First-principles data

DD-PBE0 on HSE06 geometries run on baddeleyite-type hafnium oxide, W-La pair (W_Hf–La_Hf), charge -2, spin 3/2, about C1 symmetry, nucleus: Hf with 7 O at 2.04 to 2.23 Å, 3.35 Å from the atom with the most spin (remark: hardly checked against measurements for such a metal; the isotropic part lacks core polarization) finished: ¹⁷⁷Hf isotropic hyperfine parameter a_iso = 4.83 MHz, ¹⁷⁷Hf anisotropic hyperfine parameter b (A∥ = a + 2b) = -0.12 MHz
DD-PBE0 on HSE06 geometries run on HfSiO4 (hafnium silicate) (I41/amd), vacancy-F pair (V_Hf–F_O), charge 0, spin 1/2, about C1 symmetry, nucleus: Hf with 8 O at 2.11 to 2.27 Å, 4.59 Å from the atom with the most spin (remark: this charge is never the stable one; the isotropic part lacks core polarization) finished: ¹⁷⁷Hf isotropic hyperfine parameter a_iso = -1.34 MHz, ¹⁷⁷Hf anisotropic hyperfine parameter b (A∥ = a + 2b) = -0.05 MHz
DD-PBE0 on HSE06 geometries run on ordered Hf0.5Zr0.5O2 (Pc), F-F pair (F_O–F_O), polar orthorhombic phase, Hf and Zr in alternate (001) planes, charge -1, spin 1/2, on the O site with 1 Hf and 2 Zr at a mean 2.11 Å and the O site with 1 Hf and 2 Zr at a mean 2.11 Å, about C1 symmetry, nucleus: Hf with 7 O at 2.04 to 2.23 Å, 3.5 Å from the atom with the most spin (remark: hardly checked against measurements for such a metal; this charge is never the stable one; the isotropic part lacks core polarization) finished: ¹⁷⁷Hf isotropic hyperfine parameter a_iso = -9.81 MHz, ¹⁷⁷Hf anisotropic hyperfine parameter b (A∥ = a + 2b) = 2.43 MHz